Simulation summary

## FeB-type manganese monoboride (space group No. 62)
r2SCAN results
bulk modulus: 271 GPa

## Cu3Cd6In3Sn2S14 (space group P1)
r2SCAN+rVV10, an upper bound results
depth of the polar well: 6.9 meV per atom
barrier to reversing the polarisation: 10.2 meV per atom

## TiPbRa₂O₆ (space group No. 99)
G0W0@r2SCAN results
electrons' onset of fast impact ionisation by G0W0: 10.1 eV
calculated band gap by G0W0, as the ionisation rates use it: 2.26 eV
lifetime of electrons 15 eV above the conduction bottom by G0W0: 1.87 fs

## NaSrGe2O6 (space group Fm-3m)
r2SCAN+rVV10 results
plasma frequency along a: 1.79 eV
plasma frequency along b: 1.79 eV
plasma frequency along c: 1.79 eV
highest plasma frequency of any direction: 1.79 eV

## Te3Se (space group C2/m)
G0W0@r2SCAN results
lifetime of electrons at 2 eV by G0W0: 5.8 fs
inelastic mean free path of electrons at 2 eV by G0W0: 5.4 nm
inelastic mean free path of electrons at 5 eV by G0W0: 5.1 nm
lifetime of holes at 2 eV by G0W0: 5.4 fs
inelastic mean free path of holes at 2 eV by G0W0: 5.5 nm

## Au₄AgI₄Cl (space group No. 24)
HSEsol results
remark: without LO-TO splitting
highest zone-center phonon frequency: 314 cm⁻¹

## Ta₃Te₄ (space group No. 176)
r2SCAN+rVV10 results
bulk modulus: 70 GPa

## Sn₃Ga₆Be₂B₂O₂₀ (space group No. 2)
HSE06 results
volume: 10 Å³ per atom